First-principles data

At the B2GP-PLYP-D3(BJ)//ωB97X-D3(BJ) level, the dissociative attachment process e + MoFCl2 → Cl⁻ + MoFCl in the gas phase (remark: not checked against measurements) shows a thermochemical threshold at 0 K of 0.57 eV.
At the PBEsol on HSE06 geometries level, the point defect Cr_Al in sapphire (Al2O3) (charge 0, spin 3/2, about C3 symmetry, nucleus: Al with 6 O at 1.85 to 1.99 Å, 2.64 Å from the atom with the most spin) (remark: the isotropic part lacks core polarization) shows a ²⁷Al Fermi contact coupling A_iso of 1.23 MHz and a b(²⁷Al) = (A∥ − A_iso)/2 of 0.95 MHz.
According to r²SCAN+rVV10, single Au atom on freestanding 1T-ZrS2 monolayer with two S vacancies at nearest sites on opposite faces (where it lands) (remark: this method missed its lab check) has a normal distance to the central plane of the 2D layer of 1.56 Å.
According to RPBE on r²SCAN geometries, Na on Ta's site in amorphous TaC (mean over sites) (remark: not checked against measurements; a learned potential made the glass; some hops end in hardly any well; only 2 sites gave a value; sites were chosen for an easy hop of the host's atom) has an Em (hop into adjacent Ta vacancy) of 0.54 eV.
According to transition-state theory on optB88-vdW//r²SCAN+rVV10, the reaction AlMe2(OiPr) → AlMe(OiPr)* + Me* (AlMe2(OiPr) = isopropoxodimethylaluminium) at a full inhibitor layer of butanethiol (bound by BuSH → C4H9* + S* + ½ H2; 2.7 per nm²) on clean (110) facet of W (1.48 nm² cell, gas at 10 Pa) (remark: not checked against measurements; from a constrained structure, not a true saddle; the inhibitors move aside, over an unknown barrier; the product can fall back, so it assumes a further step that takes 1 s; the top may be a constrained point on the way into the layer; with estimated vibrations) has a log10 of the net rate per site in s⁻¹ at 150 °C, ignoring competing reactions of -4.8, a log10 of the net rate per site in s⁻¹ at 250 °C, ignoring competing reactions of -6.9 and a log10 of the net rate per site in s⁻¹ at 350 °C, ignoring competing reactions of -8.3.
According to LC-ωPBE-D3(BJ)/SMD//B3LYP-D4, the aqueous cleavage of the Si-O bond of Si(CH3)3-OSi(OH)3 (a cluster model of a silylated oxide or low-k film) by water (helped by acetic acid) (3 further explicit waters, etchant at 1 mol/L, direct path with no adduct) (remark: this method missed its lab check) has a ΔGRC relative to isolated reactants (T = 25 °C) of 8.6 kJ/mol, a Gibbs energy of the transition state relative to the separated reactants (Si-O forms, Si-O breaks and H transfer, 25 °C) of 89.8 kJ/mol and a relative Gibbs energy of the post-reaction complex (25 °C, separated reactants as zero) of 28.0 kJ/mol.
At the rev-vdW-DF2 level, an isolated Ru adatom on the bare GaAs(110) surface (remark: the same calculation in r2SCAN+rVV10 missed its lab check on barriers; it lies within the top layers, so is no ordinary adatom; assumes that the spin changes freely along the path; functionals disagree on its spin) shows a surface migration energy by the hopping mechanism, easiest direction of 0.991 eV and a hopping barrier in the direction with the second-lowest diffusion barrier of 2.118 eV.
According to scalar-relativistic ωB97M-V, an isolated pair of neutral C and As atoms (lowest electronic state found, relative to the separate atoms) (remark: not checked against measurements) has an interaction energy at a separation of 1.5 Å of -3.431 eV.
According to rev-vdW-DF2, Al/Ni-terminated NiAl(110) with one outermost Al atom replaced by B (remark: this method missed its lab check on pure metals) has a substitution energy of B for Al (B referenced to gas-phase BH3 minus 3/2 H2, Al to solid Al) of 1.08 eV and a segregation energy E_seg with respect to the same type of site at a depth of 4.2 Å (negative if this site is favoured) of 0.05 eV.
According to transition-state theory on r²SCAN+rVV10, the etch step *PtF3 + *F → PtF4(g) (the Pt is an adatom, and takes F from the terrace) on Pt(111) with 8.4 F per nm² on its terrace (1.07 nm² cell) (remark: not checked against measurements; a higher saddle may lie on the way; its electronic state is in doubt; the products lie above the transition state) has a log10(k/s⁻¹) for barrier crossing at 25 °C of 2.6, a log10(k/s⁻¹) for barrier crossing at 250 °C of 6.8 and a log10(k/s⁻¹) for barrier crossing at 600 °C of 9.0.
At the r²SCAN-D4//ωB97X-D3(BJ) level, the gas-phase dissociative ionization e⁻ + Zr(tBu)Cl3 → Zr(tBu)Cl2⁺ + Cl + 2 e⁻ (remark: not checked against measurements) shows a thermochemical threshold at 0 K of 11.60 eV.
According to r²SCAN+rVV10, antipolar orthorhombic (Pbca) ZrO2 with Ge on 12.5% of the cation sites, with the dopants filling adjacent cation planes in turn, normal to the polar phase's c axis (stress-free, Zr28Ge4O64 cell) has a cell volume divided by the number of cation sites of 32.98 Å3.
At the r²SCAN+rVV10//rev-vdW-DF2 level, solid In(dmap)2(Me) (molecular crystal, space group P-1, 2 formula units per primitive cell, hypothetical packing copied from the Ga analogue) (remark: the same calculation in rev-vdW-DF2 missed its lab check on differences between like compounds) shows a static sublimation energy without vibrational contributions of 113.0 kJ/mol and an enthalpy of sublimation at 298 K, estimated as the static sublimation energy minus 2RT of 108.1 kJ/mol.
According to ωB97M-V//ωB97X-D3(BJ), H atom loss from gaseous MoH2Cl to form MoHCl (remark: not checked against measurements) has a bond strength (BDE, 0 K) of 2.46 eV.
At the RPBE on rescaled r²SCAN geometries (VASP) level, Ni on Al's site at the antiphase boundary on (111) in Al3Sc (Pm-3m) (with a shift of 1/2[1-10], relative to its site in the bulk) (remark: not checked against measurements) shows a site energy at 1.1 Å from the fault center with 8 Al and 4 Sc neighbors of 0.277 eV and a site energy at 1.1 Å from the fault center with 9 Al and 3 Sc neighbors of 0.111 eV.
According to DLPNO-CCSD(T)/CBS//B3LYP-D4 plus ωB97M-V/SMD solvation, H3O⁺-mediated Si–N hydrolysis in the SiN_x cluster model Si(NH2)2F-NH2 in aqueous acid (3 further explicit waters, etchant at 1 mol/L, associative path) (remark: this method missed its lab check) has a ΔGRC relative to isolated reactants (T = 25 °C) of -4.1 kJ/mol, a first transition-state free energy referenced to the reactants at infinite separation (silicon–oxygen bond formation, 25 °C) of 7.3 kJ/mol, a ΔG of the first intermediate (adduct) vs. separated reactants at 25 °C of -24.2 kJ/mol, a second-intermediate free energy referenced to the free reactants (adduct, 25 °C) of -24.5 kJ/mol, a G(INT3, adduct) − G(separated reactants) at 25 °C of -12.9 kJ/mol and a ΔG_IM4 relative to the sum of the isolated reactants (adduct, T = 25 °C) of -84.1 kJ/mol.
According to r²SCAN+rVV10, the reaction HF(g) → F(surface) + 1/2 H2(g) on initially unpassivated aluminum (110) surface with fluorine adsorbed to an areal density of 1.1 atoms/nm² (0.90 nm² cell) (remark: this method missed its lab check) has an average reaction energy from zero to this coverage of -1.75 eV.
At the r²SCAN level, the point defect Zr_Ti in tetragonal SrTiO3 (No. 140) (charge 0, atom: Sr with 12 O at 2.63 to 2.92 Å, 3.4 Å from the defect) shows a ground-state partial charge on strontium from Bader analysis of 1.62 e and a Δq_Bader(Sr) relative to the pristine bulk of -0.01 e.
According to rev-vdW-DF2//r²SCAN+rVV10, the reaction 1/2 H2(g) → H(surface) on initially bare CoSi2(111), ending in a Si-Co-Si trilayer, after adsorbing 24.6 H per nm² (1.10 nm² cell) (remark: not checked against measurements; a rebuilt layer, which a real surface needn't reach) has an average reaction energy from zero to this coverage of -0.03 eV and an average reaction energy from 16.4 per nm² to this coverage of 0.34 eV.
According to r²SCAN+rVV10, Al/1H-MoSe2 free-standing monolayer with a four-Se vacancy cluster made of two adjacent empty columns (one Al atom) (remark: not checked against measurements; a trap on the path costs more to leave; leaving the opening costs more) has an out-of-plane migration barrier through the layer from the landing site of 0.00 eV.
According to GGA-PBEsol, the point defect In_i in ordered Hf0.5Zr0.5O2 (No. 7) (an ordered alloy, in the lowest form on its migration path) (remark: depends on the cell's size; a rival form or path lies close; not checked against measurements) has a ΔV_rel (q = +3, EF = EV) of 22.6 Å3 and a defect relaxation volume in charge state +3 at EF = E_CBM of 29.4 Å3.
At the RPBE//r²SCAN+rVV10 level, initially bare amorphous InGaZnO4, after adsorbing 1.7 HCl per nm² (1.16 nm² cell) (remark: a rebuilt layer, which a real surface needn't reach; one patch of a glass that a learned potential made) shows a ΔE_vac vs. the unmodified surface (referenced to the potential deep in the slab) of 0.24 eV.
According to LDA, AbA-BcB-CaC-AbA-BcB-CaC stacked 6-layer WSe2 (sites lettered from the bottom, anions in capitals) (remark: not checked against measurements) has a lattice const. (fixed to the 1L value) of 3.252 Å, an electrostatic potential step Δφ across the slab (vacuum above minus below) of -330.4 mV and a P_2D (out of plane, positive upward) of -2.925 pC/m.
At the rev-vdW-DF2 level, the band of the torsion of OH bonded to Si (mixed with the Si-O stretch of OH bonded to Hf and Si; bend of OH bonded to Hf; one mode per cell) at the reacting site after the step O-HfCl3* + H2O → O-HfCl2(OH)* + HCl (earlier: HfCl4 binds at O-H and loses Cl as HCl) on α-cristobalite SiO2(101) with 4.9 single silanols per nm² (1.6 nm² cell) (remark: not checked against measurements; the product may have lower forms) shows an IR intensity per cell from the dynamic dipole normal to the surface of 22 km/mol.
At the r²SCAN+rVV10 level, the reaction AsH3(g) → AsH2* + H* (dissociative adsorption) at the two atoms of one dimer (bare Ge and bare Ge) on clean Ge(001)-2×1, strained by −1.5% in its plane (2.48 nm² cell) shows a product-state bond length of the newly formed As–Ge bond of 2.44 Å and a product-state bond length of the newly formed H–Ge bond of 1.54 Å.
At the r²SCAN level, an O atom (neighbours In at 2.05 Å (which has 5 O), In at 2.06 Å (5 O), In at 2.17 Å (6 O); 2.97 Å from the defect) at an O vacancy (charge +1; the missing O was bonded to 3 In and 1 Ga; nearest metals In at 1.9 Å, Ga at 2.2 Å, In at 2.7 Å, In at 3.4 Å and In at 3.6 Å) in a-In–Ga–Zn–O with cation ratio In:Ga:Zn = 2:1:1 (remark: a learned potential made the glass; this form is never the stable one in HSE06) shows a s-orbital spin population in the atom's PAW sphere of 0.007 electrons and a p-orbital spin population in the atom's PAW sphere of 0.058 electrons.
According to HSE06, t-phase HfO2 (P42/nmc) with 6.25% B (cation-site basis) and 1.56% compensating O vacancies (O-site basis) (stress-free, one quasi-random Hf30B2O63 cell) (remark: not checked against measurements; the tetragonal cell is distorted, and is tetragonal only on average) has a shortest pseudocubic lattice parameter of 5.059 Å, a second-longest pseudocubic lattice parameter of 5.068 Å and a longest pseudocubic axis of 5.193 Å.
At the ωB97M-V//ωB97X-D3(BJ) level, the reactant complex of the gas-phase reaction MoOCl4 + Si(NH2)(OSiH3)3 → MoO(NH2)Cl3 + SiCl(OSiH3)3 (singlet; second reactant: a molecular model of an amino group on oxide; surface modeled: silicon oxynitride) (remark: not checked against measurements) shows a H(298 K) − ΣH(free reactants, 298 K) of -83.1 kJ/mol.
According to r²SCAN-D4//ωB97X-D3(BJ), the gas-phase dissociative ionization e⁻ + Ru(dmbd)(CO)3 → Ru(CO)3 + dmbd⁺ + 2 e⁻ (dmbd: 2,3-dimethylbutadiene) (remark: not checked against measurements) has a thermochemical threshold at 0 K of 11.00 eV.
According to ωB97M-V//ωB97X-D3(BJ), the gas-phase dissociation TaMeCl2⁻ → TaCl2 + CH3⁻ (remark: not checked against measurements; a ground state's spin is unsure) has a reaction energy for dissociation at 0 K of 4.20 eV.
According to r²SCAN, P on O's site in hexagonal La2O3 (P-3m1) (on the 2d site with 4 La + 3 O neighbours at a mean 2.60 Å) has a phosphorus Bader net charge at a total defect charge of +5 of 2.34 e and a phosphorus Bader net charge at a total defect charge of -1 of -1.53 e.
According to B2GP-PLYP-D3(BJ)//ωB97X-D3(BJ), the gas-phase ion-pair formation e⁻ + GeF3(NH2) → GeF2(NH2)⁺ + F⁻ + e⁻ (remark: not checked against measurements) has a thermochemical threshold at 0 K of 10.46 eV.